{"formula": "La2Sc2Pt2O", "sg": "I4/mmm", "xc": "r2SCAN meta-GGA", "G-modulus [GPa]": 27.2, "Young's modulus of elasticity [GPa]": 74.9, "ν": 0.38, "theoretical density [g/cm³]": 8.82, "K [GPa]": 101, "universal anisotropy index A^U": 0.40}